{"formula": "Zn8Ta7O24(AsO4)", "sg": "Cm", "xc": "r2SCANh", "ΔEf [eV/atom]": -2.38}
{"formula": "TlAl7Te16O44", "sg": "P1, triclinic", "xc": "r2SCAN", "shear modulus G [GPa]": 34, "Young's modulus of elasticity [GPa]": 85}